First-principles data

formula; symmetry; case; theory; remark; result
GaAlO3; R3m; uniaxially strained by -1% along [1-100]; PBE+D3(BJ); -; "ΔE vs. the undeformed cell 0.547 meV/atom; σ (uniaxial, tension positive) -1.738 GPa"
Sn2Ge2SSe3; R-3m; +2.4% biaxial strain in the (0001) plane, other dimensions held; DFT (PBEsol); -; "ΔE vs. the undeformed cell 10.35 meV/atom; direction-averaged in-plane stress σ_ip (positive for tension) 2.989 GPa"
MgCr2O4; I4_1/amd; +3% (001) biaxial strain; PET-OMat-S (machine-learned potential); doubtful; "ΔE vs. the undeformed cell 13.04 meV/atom; direction-averaged in-plane stress σ_ip (positive for tension) 6.032 GPa"
In8Te3Se3S2; P3m1; -1.2% uniaxial strain along [1-100]; PET-OMat-S+D3(BJ) (machine-learned potential); -; "ΔE vs. the undeformed cell 0.661 meV/atom; σ (uniaxial, tension positive) -0.575 GPa"
ZrTiH2; Pmmm; uniaxially strained by +3% along [010]; SevenNet-0 (machine-learned potential); -; "ΔE vs. the undeformed cell 2.992 meV/atom; σ (uniaxial, tension positive) 2.547 GPa"
β-Mg3As2; P-3m1; +2% biaxial strain in the (10-10) plane; PET-MAD-S 1.6+D3(BJ) (machine-learned potential); -; "ΔE vs. the undeformed cell 4.878 meV/atom; direction-averaged in-plane stress σ_ip (positive for tension) 1.825 GPa"
GeSi5; C2/m; -1.5% uniaxial strain along [010]; Tersoff (force field); -; "ΔE vs. the undeformed cell 2.064 meV/atom; σ (uniaxial, tension positive) -2.116 GPa"
Ti3SiO8; Cmmm; shear strain of +2.4% between the [010] and [100] directions; RPBE; -; "ΔE vs. the undeformed cell 0.995 meV/atom; shear stress σ_s 1.296 GPa"